CdAs2 (cadmium diarsenide) (No. 98), (110)-plane biaxial strain: -4.5% by PET-OMat-S (machine-learned potential) => lowest zone-center optical phonon frequency (negative if imaginary) 41.43 cm^-1